Computed values

When tetragonal N2ScY in P4/nmm (in the ScInN2 lattice) is calculated with SCAN, the calculated energy gap is 0.3 eV.
When cubic magnesium silicide (+1.6% axial strain in the [111] direction) is calculated with GW (G0W0@PBE), the calculated energy gap is 0.5 eV. Measurements on unstrained Mg2Si (antifluorite, Fm-3m) find a band gap of 0.77 eV (0 K, indirect).
We ran HSEsol on gallium arsenide (GaAs) (sheared by +2.25% between the [110] and [001] axes) and found that its calculated energy gap is 1.1 eV. Experimentally, unstrained GaAs (F-43m) has a band gap of 1.4 eV (300 K).
We ran non-SCC DFTB (tight binding) on c-boron nitride (under 4 GPa) and found that its calculated energy gap is 9.1 eV. In experiments on BN (zincblende, F-43m) at ambient pressure, the band gap is 6.3 eV (single crystal, indirect, band edge emission).